In experiments on ZrO2 (phase not stated), the density is 6.1 g/cm³ (ceramic, hot isostatically pressed).
Task: estimate the r²SCAN result for rutile-type ZrO2.
Answer: a-axis lattice constant 4.870 angstrom, c-axis lattice parameter 3.260 angstrom, density 5.293 g/cm³, average nearest-neighbor distance ⟨d_NN⟩ 2.106 angstrom and minimum nearest-neighbour distance 2.106 angstrom

Task: estimate the WC result for a neutral Hf(Mn) center in rhombohedral HfMnO3 (#161) (40-atom cell, μ_i = μ_i(pure element)) (remark: doubtful: it includes the strain energy of another functional's geometry).
Answer: formation energy -1.06 eV